Simulation summary

fcc Pd, under 5 GPa | GGA-PBE | density of states within about 0.2 eV of the Fermi level: 2.196 states/eV per atom | mean Fermi velocity: 2.821 10⁵ m/s | Drude plasma energy (mean over directions): 7.197 eV | resistivity times mean free path, ρλ (mean over directions): 4.248 10⁻¹⁶ Ω m² [measured: Pd (Fm-3m) at ambient pressure: plasma energy 5.67 eV (from infrared Drude fit, optical)]
NiSn2 (space group P-3m1) | RPBE | density of states within about 0.2 eV of the Fermi level: 0.469 states/eV per atom | mean Fermi velocity: 8.451 10⁵ m/s
TaMo (space group Pm-3m), on the lattice of WMo | GGA-PBEsol | density of states within about 0.2 eV of the Fermi level: 0.520 states/eV per atom | mean Fermi velocity: 8.987 10⁵ m/s | Drude plasma energy (mean over directions): 8.684 eV | resistivity times mean free path, ρλ (mean over directions): 6.289 10⁻¹⁶ Ω m²
WC-type MoN (space group P-6m2) | GGA-PBE | density of states within about 0.2 eV of the Fermi level: 0.560 states/eV per atom | mean Fermi velocity: 6.095 10⁵ m/s
TaCoCuAl (space group P4mm) | GGA-PBEsol | density of states within about 0.2 eV of the Fermi level: 0.609 states/eV per atom | mean Fermi velocity: 3.647 10⁵ m/s | shear modulus (Hill average): 86.69 GPa | Young's modulus (Hill average): 225.5 GPa | elastic constant C11: 269.6 GPa | elastic constant C12: 153.1 GPa
ScPt2In (space group Fm-3m) | r²SCAN | density of states within about 0.2 eV of the Fermi level: 0.426 states/eV per atom | mean Fermi velocity: 8.011 10⁵ m/s
rock-salt LaS, biaxially strained by -1% in the (001) plane | optB88-vdW | density of states within about 0.2 eV of the Fermi level: 0.487 states/eV per atom | mean Fermi velocity: 8.281 10⁵ m/s | energy relative to the unstrained cell: 3.621 meV/atom | mean in-plane stress, positive in tension: -2.358 GPa
Ti3AlC (space group Pm-3m) | optB88-vdW | density of states within about 0.2 eV of the Fermi level: 0.604 states/eV per atom